Calculated properties

Within r2SCAN, Sc6O (space group P-31m) (remark: without LO-TO splitting) is found to have a top zone-centre optical mode of 358 cm⁻¹. Within r2SCAN, orthorhombic Ir5Mo (space group #65) (at 16 GPa) (remark: without LO-TO splitting) is found to have a top zone-centre optical mode of 248 cm⁻¹. Sn2SeTe (space group R-3m) (on the lattice of Pb2SeTe) was studied in r2SCAN (remark: without LO-TO splitting), where its top zone-centre optical mode equals 132 cm⁻¹. orthorhombic GeAsSe (space group #52) ((001) biaxial strain, ε_∥ = +3%, ε_⊥ = 0) was studied in PET-MAD-S 1.6+D3(BJ) (machine-learned potential) (remark: without LO-TO splitting), where its top zone-centre optical mode equals 301 cm⁻¹. Within r2SCAN, orthorhombic HfSeH2 (space group #31) (uniaxially strained by +1% along [100]) (remark: without LO-TO splitting) is found to have a top zone-centre optical mode of 1401 cm⁻¹. monoclinic HgCu2SiSe2Te2 (space group #5) was studied in PBEsol (remark: doubtful: differences from other cells or methods may come from unequal k-meshes, smearings or other settings; without LO-TO splitting), where its top zone-centre optical mode equals 378 cm⁻¹. Sr2Cu (space group Pnnm) was studied in vdW-DF-C09 (remark: without LO-TO splitting), where its top zone-centre optical mode equals 155 cm⁻¹. orthorhombic CaBa3Te4 (space group #65) (-1% (001) biaxial strain) was studied in PBEsol (remark: without LO-TO splitting), where its top zone-centre optical mode equals 155 cm⁻¹. Within SevenNet-l3i5 (machine-learned potential), monoclinic Ga2In2AsP2Sb (space group #3) (at 0.5 GPa) (remark: without LO-TO splitting) is found to have a top zone-centre optical mode of 314 cm⁻¹. orthorhombic Al2Te5 (space group #36) (-1% (001) biaxial strain) was studied in r2SCAN+D3(BJ) (remark: without LO-TO splitting), where its top zone-centre optical mode equals 389 cm⁻¹. Within MACE-MPA-0+D3(BJ) (machine-learned potential), trigonal P2Se3 (space group #164) (remark: without LO-TO splitting) is found to have a top zone-centre optical mode of 347 cm⁻¹. tetragonal YBaO2Cl (space group #99) was studied in r2SCAN (remark: without LO-TO splitting), where its top zone-centre optical mode equals 435 cm⁻¹. tetragonal Al4N3P (space group #121) was studied in MACE-MPA-0 (machine-learned potential) (remark: without LO-TO splitting), where its top zone-centre optical mode equals 622 cm⁻¹. monoclinic Zn2HgCd3Te6 (space group #8) (+2% (100) biaxial strain) was studied in HSE06 (remark: without LO-TO splitting), where its top zone-centre optical mode equals 170 cm⁻¹. LiHfRhSn (space group F-43m) was studied in PBEsol (remark: without LO-TO splitting), where its top zone-centre optical mode equals 395 cm⁻¹. orthorhombic Ag2Y3 (space group #65) was studied in PBEsol (remark: without LO-TO splitting), where its top zone-centre optical mode equals 161 cm⁻¹.